[r2SCAN] SrLu2O4 (strontium lutetium oxide) (Fd-3m): E_form = -3.58 eV atom⁻¹
[r2SCAN] EuY2S4 (I-42d): E_form = -2.39 eV atom⁻¹
[PBE] EuSc2Ge2 (I4/mmm): E_form = -0.67 eV atom⁻¹
[r2SCAN+U] magnesite (magnesium carbonate): E_form = -2.30 eV atom⁻¹ [lab value: formation enthalpy -1095.8 kJ/mol (298 K)]
[r2SCAN] LuPt2Cd (Fm-3m): E_form = -0.92 eV atom⁻¹
[r2SCAN+rVV10] La2PoI2 (P-3m1): E_form = -1.56 eV atom⁻¹
[r2SCAN] BaLuTa2N5 (P4/mmm): E_form = -1.46 eV atom⁻¹
[r2SCAN] MoMn2Al2Si4 (C222): E_form = -0.25 eV atom⁻¹
[r2SCAN] LiCaNiH6 (F-43m), spin polarisation off: E_form = -0.38 eV atom⁻¹
[r2SCAN+rVV10] KSbF4 (P-421m): E_form = -2.75 eV atom⁻¹
[r2SCAN+rVV10] Mg2BeAs2 (I-42d): E_form = -0.53 eV atom⁻¹
[PBE] TaWAl (P3m1): E_form = -0.07 eV atom⁻¹
[r2SCAN] LaPt2B2C (lanthanum platinum borocarbide) (I4/mmm): E_form = -0.72 eV atom⁻¹
[r2SCAN] Gd2Si2Te (R-3m): E_form = -1.07 eV atom⁻¹
[HSE06] high-temperature clinoenstatite (magnesium metasilicate) (C2/c): E_form = -2.92 eV atom⁻¹ [lab value: MgSiO3 (enstatite (orthorhombic), Pbca): formation enthalpy -1546.8 kJ/mol (298.15 K)]
[r2SCAN+U] Li2CuCo2O6 (C2/m): E_form = -1.34 eV atom⁻¹
[r2SCAN] Tl5BiO4 (P1): E_form = -0.77 eV atom⁻¹
[r2SCAN] Ti2WB2P2 (P63/mmc), spin polarisation off: E_form = -0.95 eV atom⁻¹
[r2SCAN+U] Ra2FePdO6 (C2/m): E_form = -1.88 eV atom⁻¹
[r2SCAN+rVV10] LiRuWO6 (Pbcn): E_form = -1.85 eV atom⁻¹
[r2SCAN] TlHgCl3 (Pnma): E_form = -0.98 eV atom⁻¹
[r2SCAN] Ca5SiSb2 (R-3m): E_form = -0.94 eV atom⁻¹
[r2SCAN] LuIrBe (Imm2): E_form = -0.73 eV atom⁻¹
[r2SCAN+rVV10] trigonal yttrium oxysulfide: E_form = -3.57 eV atom⁻¹
[r2SCAN+U] CrTiNbO6 (P42nm): E_form = -2.93 eV atom⁻¹
[r2SCAN+rVV10] Mn2NiAl (P4mm): E_form = -0.32 eV atom⁻¹
[r2SCAN+rVV10] BiBeCl5 (Pbcm): E_form = -1.37 eV atom⁻¹
[r2SCAN] SrMgTiO4 (Pnma): E_form = -3.15 eV atom⁻¹
[PBE] ScGaN2 (P3m1): E_form = -0.98 eV atom⁻¹
[r2SCAN+rVV10] Rb3LaSb2 (Ibam): E_form = -0.78 eV atom⁻¹
[r2SCAN] YZnGa (P-6m2): E_form = -0.66 eV atom⁻¹
[PBE] CoFeF6 (P21/c): E_form = -1.97 eV atom⁻¹